According to r2SCAN, the (1 0 0) facet of intermetallic CaMgIn in P4/nmm (film 13.3 angstroms in thickness) has an average distance from each atom to its closest neighbor of 3.080 Å, an extent of the slab's atomic coordinates along the surface normal of 11.01 Å and a smallest interatomic separation of 2.973 Å. According to PBEsol, a (110) film of ScPtAgZn (about 9 Å thick, with Au for the outermost Ag) has an average distance from each atom to its closest neighbor of 2.622 Å, a geometric thickness (center to center of the outermost atoms) of 7.926 Å and a distance from a substituted site to the nearest host atom in the film of 2.665 Å. At the r2SCAN level, the (10-10) facet of intermetallic BaLa3 in R-3m (film 10.8 angstroms in thickness) shows an average distance from each atom to its closest neighbor of 3.610 Å, an extent of the slab's atomic coordinates along the surface normal of 10.98 Å and a smallest interatomic separation of 3.377 Å. At the r2SCAN level, the (1 1 0) facet of intermetallic Zr2AuAg in P4/mmm (film 8.6 angstroms in thickness) shows an average distance from each atom to its closest neighbor of 2.895 Å, an extent of the slab's atomic coordinates along the surface normal of 6.494 Å and a smallest interatomic separation of 2.867 Å. At the PBEsol level, a film with its surfaces parallel to the (100) planes of vanadium tantalum carbide (VTaC2) (thickness ≈ 13 Å, Nb substituted for the outermost V) shows an average distance from each atom to its closest neighbor of 2.095 Å, a geometric thickness (center to center of the outermost atoms) of 11.06 Å and a distance from a substituted site to the nearest host atom in the film of 2.056 Å. At the r2SCAN level, the (0 1 0) facet of ordered Ga0.5Al1.5NP in Cm (film 8.6 angstroms in thickness) shows an average distance from each atom to its closest neighbor of 1.983 Å, an extent of the slab's atomic coordinates along the surface normal of 8.026 Å and a smallest interatomic separation of 1.798 Å. According to r2SCAN, the (110) surface of Ca4Mg5Sc in P4/mmm (10.7 Å film) has an average distance from each atom to its closest neighbor of 3.242 Å, an extent of the slab's atomic coordinates along the surface normal of 8.538 Å and a smallest interatomic separation of 2.966 Å. According to HSE06, the (010) surface of GeO2 in Pna21 (7.2 Å film) has an average distance from each atom to its closest neighbor of 1.699 Å, an extent of the slab's atomic coordinates along the surface normal of 6.340 Å and a smallest interatomic separation of 1.619 Å.